Computed values

## HBr/anatase-TiO₂(001) (coverage 5.5 nm⁻², clean starting surface), cell area 1.28 nm²
r2SCAN+rVV10 results
remark: a rebuilt layer, which a real surface needn't reach; from a provisional projection; the starting surface has a lower form
average ICOHP of the intact O–Ti back bonds before surface modification (lifted surface O bonded to 2 added H): -5.30 eV
ICOHP on the modified surface averaged over the intact backbonds to Ti neighbors of a raised surface O bearing 2 added H: -3.07 eV